formula; method; remark; kex per path, adatom ↔ surface atom (T = 25 °C) [s⁻¹]; kex per path, adatom ↔ surface atom (T = 100 °C) [s⁻¹]; kex per path, adatom ↔ surface atom (T = 250 °C) [s⁻¹]; kex per path, adatom ↔ surface atom (T = 400 °C) [s⁻¹]
isolated Co adatom on Ta(110) with 25% Si in the top layer; transition-state theory on RPBE with r2SCAN+rVV10's prefactor; "not checked against measurements; the adatom is metastable, as it's lower once it enters or rearranges the surface; probably depends on the cell's size; the added element's arrangement is assumed; the prefactor is assumed, and may be tenfold off"; 25000; 1.3e+06; 1.1e+08; 1.3e+09